DFT results

Crystal  Symmetry  Case  Method  DOS near E_F (about ±0.4 eV) [states/eV per atom]
HfPdSi  P31m, No. 157  -  r2SCAN meta-GGA  0.388
Ba2Au4AgZn3  C222  -  DFT (PBEsol)  0.412
ZrPt5As  P4/mmm, No. 123  -  M11-L  0.389
In5AlN5As  P1, No. 1  -  HSEsol+SOC  0.053
Mg5ZnGa2  P63/mmc  Ca substituting for Mg (4-fold site), 1 in 30  DFT (PBEsol)  0.295
Zr2Ti3Al  P-62c  neutral Al-on-Zr antisite, 36-atom cell  DFT (PBEsol)  1.207
CaAg2In5  Immm, No. 71  Zn substitutional on Ag (Zn_Ag), 1 out of 6  DFT (PBEsol)  0.318
cubic Laves phase LaAl2  Fd-3m, No. 227  Ge substitutional on Al (Ge_Al), 1 out of 16  HSE06 hybrid DFT  0.435